DFT results

We ran PBEsol on r2SCAN+rVV10 geometries on a free-standing (001) film of 6 cation layers cut from polar orthorhombic (Pca21) HfO2 (polar axis c, 1×2 cell, with 2 × (OH⁻ added on the positive face and H⁺ added on the negative face), doped with 1 Zr for Hf per 52 Å² cell, dopants in the middle layers) (remark: not checked against measurements) and found that its solution energy (taking up monoclinic ZrO2 and giving off monoclinic HfO2) is -0.017 eV per Zr.